{"compound": "amorphous InGaZnO4 (cooled at 270 K/ps)", "system": "O atom (bonded to 2 Ga and 2 Zn; 3.61 Å from the defect) at an O vacancy (charge 0; the missing O was bonded to 1 In and 2 Zn; nearest metals Zn at 1.7 Å, Zn at 1.7 Å, In at 2.5 Å, Ga at 3.6 Å and Zn at 3.6 Å)", "method": "LAK on r²SCAN geometries", "remark": "such values missed their lab check; a learned potential made the glass; the sign means little, as η is near 1", "electric quadrupole coupling constant C_Q of the O-17 nucleus [MHz]": 2.41}